DFT results

When orthorhombic ordered AlAs0.5Sb0.5 (Pmm2) is calculated with WC, the electronic DOS in a window of about ±0.2 eV centered on the Fermi energy is 0.327 states/eV per atom and the Fermi velocity averaged over the Fermi surface is 10.39 10⁵ m/s.
We ran MACE-MPA-0 (machine-learned potential) on hexagonal ordered Ta0.2Nb0.8N (P-6m2) (+2.4% biaxial strain in (11-20), no Poisson relaxation) and found that its strain energy is 34.69 meV/atom and its half-trace of the in-plane stress tensor (compression negative) is 19.68 GPa.